Calculated properties

crystal, symmetry, system, method, second-best-axis μ_n at 600 K computed with AMSET [cm2/V·s], Fröhlich scattering fraction for electrons in the impurity-free crystal at 600 K [%], "1/τ_POP (electrons, pure crystal, 600 K) [per ps]", AMSET-calculated mobility at 600 K for an electron concentration of 10¹⁹ cm⁻³ [cm2/V·s], electrical conductivity at an electron concentration of 10¹⁹ cm⁻³ and 600 K (AMSET) [S/cm], maximum n-type power factor along the best axis at 600 K (AMSET) [μW/(cm K²)]
cubic ScRhTe, "F4̄3m, cubic", "temperature: 600, carriers: electrons, doping: 19", r²SCAN, 48, 94, 56.0, 39, 63, 69.2
tetragonal Bi₂OSe₂, "P4/nmm, tetragonal", "temperature: 600, carriers: electrons, doping: 19", r²SCAN, 118, 90, 137.6, 74, 130, 24.5
tetragonal MgCdGe₂P₄, "I4̄, tetragonal", "temperature: 600, carriers: electrons, doping: 19", r²SCAN, 85, 91, 37.0, 60, 96, 51.3
tetragonal Al₂SiTe, "I4̄2d, tetragonal", "temperature: 600, carriers: electrons, doping: 19", r²SCAN, 89, 88, 45.2, 53, 85, 34.7
cubic cobalt antimony sulfide, "P2₁3, cubic", "temperature: 600, carriers: electrons, doping: 19", r²SCAN, 17, 92, 41.7, 15, 24, 70.9
CdSb-type zinc monoarsenide, -, "temperature: 600, carriers: electrons, doping: 19", r²SCAN, 168, 92, 41.6, 141, 226, 57.0
tetragonal MgCdSi₂P₄, "I4̄, tetragonal", "temperature: 600, carriers: electrons, doping: 19", r²SCAN, 98, 93, 45.3, 61, 97, 31.5
AgCd2GaSe2S2, Cm, "temperature: 600, carriers: electrons, doping: 19", r²SCAN, 82, 95, 99.0, 67, 108, 4.7